DFT results

[PBEsol ΔSCF on r2SCAN+rVV10 geometries] hydroxyl-covered monoclinic HfO2(-111) with OH densities of 2.3 nm⁻² (terminal) and 2.3 nm⁻² (bridging), O atom (bonded to C) of intact adsorbed Mo(CO)6, areal coverage of 0.76 per square nanometer (remark: its lab check passed, but had no case like this; a bond of the surface opens): core-level O 1s binding energy (from the vacuum level of the adsorbate-free surface, calibrated to one measured line) = 537.97 eV, core-level O 1s binding-energy shift (relative to the substrate's own line) = 2.63 eV
[RPBE//r2SCAN+rVV10] stepped (000-1) surface of 4H-SiC (bilayer step height), all other surface sites capped by H, reaction AlCl3(g) → AlCl2* + Cl* (dissociative adsorption) at two neighbouring atoms of a step's edge (bare Si and bare Si), 2.62 nm² supercell (remark: not checked against measurements; a structure isn't fully relaxed; its electronic state is in doubt): adsorption energy before reaction (negative if bound) = -2.21 eV
[transition-state theory on ωB97M-V//r2SCAN+rVV10] β-Si3N4(0001) slab carrying 6.0 OH and 6.0 NH surface groups per nm², reaction N-H* + HfCl4 → N-HfCl3* + HCl, 1.50 nm² slab cell, gas phase at 10 Pa (remark: r2SCAN+rVV10 missed its lab check on sticking probabilities; a higher saddle may lie on the way; a lower path may exist; includes a surface proton's move; other bonds change too; the slab has a lower form; with estimated vibrations): log10 of the rate constant of the reaction from the adsorbed state in s⁻¹ (250 °C) = -12.4
[optB88-vdW//rev-vdW-DF2] the reaction Ir(Cp)* → Ir* + (Cp)* on Ir(211) (remark: the same calculation in rev-vdW-DF2 missed its lab check; no saddle, and the path may rise further): energy of the proposed path's top above the adsorbed reactant = 0.54 eV
[HSE06] interstitial O in amorphous In-Ga-Zn oxide (In:Ga:Zn = 1:4:1), at a site where it rests at charge 0 as a peroxide ion, with O bonded to In at 2.19 Å, In at 2.19 Å, and O bonded to Ga at 1.87 Å, In at 2.27 Å (remark: a learned potential made the glass; not checked against measurements, and a related check on crystals missed; a single hole may be bound too weakly; one site in one model; includes a lasting rearrangement of the glass; a lower form of another sort isn't counted): effective correlation energy U = -0.83 eV
[HSE06 (partly with r2SCAN force constants) + T-matrix and Boltzmann transport] bixbyite In2O3, magnesium replacing indium, indium site of C2 point symmetry, charge q = +1, scattering from mobile carriers omitted, [defect] = 1 × 10²⁶ m⁻³, temperature 300 K, relaxation-time approx. (remark: the same calculation in r2SCAN missed its lab check on dopants that give free carriers; the defect's scattering is probably a little low): phonon frequency (below which 50% of the heat is carried) = 1.4 THz, phonon mean free path (below which 50% of the heat is carried) = 120 nm
[HISS] wurtzite GaN in P63mc, silver replacing gallium, spin magnetic moments of 2 and 1 μB in charge states 0 and -1, respectively (remark: such values missed their lab check): relaxation energy (charge 0, from the geometry of charge -1) = 0.44 eV, Huang Rhys factor (charge 0, from the geometry of charge -1) = 10, effective phonon energy (charge 0, along the 0/-1 configuration coordinate) = 35 meV, relaxation energy (charge -1, from the geometry of charge 0) = 0.47 eV, Huang Rhys factor (charge -1, from the geometry of charge 0) = 10, effective phonon energy (charge -1, along the 0/-1 configuration coordinate) = 37 meV
[r2SCAN + a Boltzmann size-effect model] Ti3B4 in Immm, averaged over orientations, single crystal with fully diffuse surfaces (remark: not checked against measurements; its bulk resistivity comes from a calculation that missed its lab check): thin-film resistivity at 295 K (5 nm thick) = 31.2 μΩ cm, thin-film resistivity at 295 K (10 nm thick) = 23.3 μΩ cm, thin-film resistivity at 295 K (20 nm thick) = 18.9 μΩ cm, thin-film resistivity at 295 K (50 nm thick) = 16.3 μΩ cm
[PBEsol] adsorbed gold cluster of 6 atoms on clean ZrN(100), most stable configuration found, no reaction with the surface (remark: the same calculation in r2SCAN+rVV10 missed its lab check; a larger cell may hold a lower, longer shape): binding energy per atom against isolated adatoms (positive if bound) = 0.15 eV, energy to detach one atom as an isolated adatom = 0.18 eV, energy per atom relative to the bulk metal = 0.35 eV, binding energy per atom against free atoms (positive if bound) = 3.38 eV, energy to split into adsorbed clusters of 4 and 2 atoms = 0.48 eV, energy to split into adsorbed clusters of 3 and 3 atoms = 0.61 eV
[PBEsol ΔSCF on r2SCAN geometries] 3C-GaP, phosphorus vacancy, charge -1, atom: Ga with 4 P at 2.34 to 2.38 Å, 4.6 Å from the defect (remark: such values missed their lab check, which had only other elements): core-level Ga 2p binding-energy shift (relative to the perfect crystal) = -0.34 eV
[r2SCAN-D4/SMD//B3LYP-D4] the aqueous cleavage of the Si-N bond of Si(OH)3-NHBH2 (a cluster model of SiBN) by acid hydrolysis with H3O⁺, 3 further explicit waters, etchant at 1 mol/L, associative path (remark: this method missed its lab check; the change with temperature is unreliable; probably too high, as the hydronium must stay beside the bond; ωB97M-V's Si-N barriers are far below those from measured etch rates): log10 of the Eyring rate per bond in s⁻¹ (80 °C, 1 mol/L of etchant) = -2.2, log10 of the Eyring rate per bond in s⁻¹ (160 °C, 1 mol/L of etchant) = -1.0
[vdW-DF2] ZrCp(NMe2)3 adsorbed on TiN(111), with a full layer of O in the places of the next N, and H on one O in three, coverage 0.62 per nm², reacted: ZrC11H24N3 (with H from the surface, unbound) (remark: not checked against measurements; an idealized termination; other products may be lower): reactive adsorption energy from the gas (negative if exothermic) = -1.62 eV
[transition-state theory on optB88-vdW//r2SCAN+rVV10] Si(100)-(2×1), with one NH2 and one H on each dimer, and every NH2 on the same side of the row, reaction N-H* + SiMe3(NMe2) → N-SiMe3* + HNMe2 (SiMe3(NMe2) = (dimethylamino)trimethylsilane), 1.18 nm² cell, gas at 10 Pa (remark: not checked against measurements): Arrhenius activation energy of desorption of the gaseous product (250 °C) = 0.40 eV, log10 of the rate constant of desorption of the gaseous product in s⁻¹ (250 °C) = 11.8
[LAK on r2SCAN geometries] amorphous InGaZnO4 (cooled at 3 K/ps), In atom (bonded to 5 O; 2.46 Å from the defect) at an O vacancy holding one H (charge -1; as H on metal; the missing O was bonded to 1 In and 2 Ga; nearest metals Ga at 1.6 Å, In at 1.6 Å, Ga at 2.2 Å, In at 3.1 Å and Ga at 3.6 Å) (remark: such values missed their lab check, which had only other elements; a learned potential made the glass; metals trap two of the electrons, and in HSE06 such forms are almost never as stable as charge +1; the sign means little, as η is near 1): quadrupole coupling C_Q of ¹¹⁵In = -191 MHz
[CCSD(T)//ωB97X-D3(BJ)] gas-phase dissociative ionization e⁻ + GaMeI2 → GaI2 + CH3⁺ + 2 e⁻ (remark: not checked against measurements): thermochemical threshold energy at 0 K = 12.82 eV
[HSE06] oxygen vacancy near the a-HfO2/a-InGaZn4O7 interface, z = 6.7 Å into amorphous InGaZn4O7, with z = 0 at interface 1 (remark: one site in one model; shallow levels aren't counted; a lower structure may be missing): stable charge across the gap of amorphous InGaZn4O7 = 2 e